Computed values

Q: What does DFT-r2SCAN give for Cu$_{2}$Hf$_{5}$S$_{12}$ (copper hafnium sulfide) (R$\bar{3}$m)?
A: The atomic volume is 22.4 Å^3/atom.

Task: estimate the HSE06 multiphonon capture (equal parabolas, linear coupling) plus radiative capture result for the Hg center in Al$_{8}$Ga$_{28}$N$_{36}$.
Answer: common logarithm of the hole capture coefficient C$_{h}$ -11.5 cm³/s

Task: estimate the PBEsol result for Si: the Si(001) surface with 1 N and 1 H added, and 3 Si removed, structure a32205.
Answer: E − E$_{start}$ -0.42 eV

Q: What does the study of adsorption in HSE06+D4 (starting from r2SCAN+rVV10's structures) give for a Cu$_{3}$I$_{2}$Cl(010) slab (Cc)?
A: The adsorption energy E$_{ads}$ of CO calculated using HSE06 with the D4 dispersion correction is -0.72 eV.

Q: What does the learned potential PET-MAD (on structures that it relaxed and DFT didn't) give for lanthanum stannate (La$_{2}$Sn$_{2}$O$_{7}$) (Fd$\bar{3}$m) (ion: Cu, by: interstitial)?
A: The migration energy of interstitial copper from a machine-learned potential is 1.63 eV and the MLIP copper interstitial migration energy for three-dimensional diffusion is 1.63 eV.

Task: estimate the PBEsol result for WS2: monolayer WS2 with 3 W removed, structure 33519e.
Answer: E − E$_{start}$ -0.98 eV

Task: estimate the r2SCAN+rVV10 result for Zr$_{12}$P$_{13}$Se$_{11}$ (Pmm2).
Answer: net magnetic moment μ 0.00 Bohr magnetons per atom

Task: estimate the an estimate of the light of Eu²⁺ (r2SCAN+U ΔSCF and a learned potential's force constants for a structure that it relaxed and DFT didn't) result for KBa$_{4}$B$_{3}$N$_{6}$ (R$\bar{3}$m).
Answer: estimated Stokes shift of divalent europium luminescence 0.30 eV and estimated FWHM of the Eu²⁺ emission band at 300 K 229 meV

Q: What does DFT-PBE give for a (0001) slab of KTa$_{2}$Se$_{4}$ (potassium tantalum selenide) (P$\bar{6}$m2)?
A: The surface formation energy is 0.27 J/m2.

Task: estimate the DFT-HSE06 result for K$_{2}$PtH$_{4}$ (potassium platinum hydride) (P4$_{2}$/mnm).
Answer: calculated band gap E$_{g}$ 4.44 eV

Task: estimate the r2SCAN+rVV10 result for Li$_{2}$BeS$_{2}$ (lithium beryllium sulfide) (P$\bar{4}$m2).
Answer: atomic volume 14.5 Å^3/atom

Task: estimate the DFT-r2SCAN result for Ca$_{3}$PbS$_{4}$ (calcium lead sulfide) (Pmmm).
Answer: calculated band gap E$_{g}$ 2.24 eV